Q: What does r2SCAN give for Ni on Si's site in 3C-SiC [F-43m]?
A: The local magnetic moment on the Ni atom in charge state -1, within its PAW sphere is 1.48 μB.